r2SCAN predicts that Sc₃Mg₂Al (space group P4/mmm, #123) has a formation enthalpy of -0.19 eV atom⁻¹.
r2SCAN+rVV10 predicts that Y₂In₂SeS₃ (space group P3m1, #156) has a formation enthalpy of -1.59 eV atom⁻¹.